DFT results

formula, system, method, remark, harmonic vibrational frequency [1/cm]
(101) surface of α-cristobalite SiO2 with 4.9 Q³ silanols/nm², "band of the Si-O stretch of O bonded to Hf and Si (mixed with the antisymmetric Hf-O stretch of O bonded to Hf and Si; the lower in wavenumber of 2 such; one mode per cell) at the reacting site after the step Hf-O-H* + SiMe3(NMe2) → Hf-O-SiMe3* + HNMe2 (earlier: HfCl4 binds at O-H and loses Cl as HCl, then H2O replaces the grafted group's Cl with OH, releasing HCl (three times)), 1.6 nm² surface cell", PBEsol, such values missed their lab check in r2SCAN+rVV10; another conformer than in r2SCAN+rVV10; the product may have lower forms, 958